formula & space group & case & method & remark & highest Γ-point phonon frequency [cm-1] \\
\hline
ScLiCl$_{4}$ & P2/m, monoclinic & - & r²SCAN+D3(BJ) & without LO-TO splitting & 381 \\
AlAuZr & P6$_{3}$/mmc, hexagonal & -1.5% [11$\bar{2}$0] uniaxial strain & GGA-PBEsol & without LO-TO splitting & 332 \\
RbKAuAs & P21/m & - & HSE & without LO-TO splitting & 208 \\
PdGeS$_{4}$ & P2/m, monoclinic & - & r²SCAN+rVV10 & without LO-TO splitting & 362 \\
PtPd2Ga & P4/mmm & - & PET-MAD-S 1.6 (machine-learned potential) & without LO-TO splitting & 223 \\
PdNb$_{2}$ & I4/mcm, tetragonal & -2.4% equibiaxial strain in (001) & r²SCAN & without LO-TO splitting & 287 \\
Ga2AlBSb4 & P3m1 & +2% biaxial strain in the (0001) plane & GGA-PBEsol & without LO-TO splitting & 514 \\
IrCoSi$_{4}$ & R$\bar{3}$m, rhombohedral & - & HSE & without LO-TO splitting & 368 \\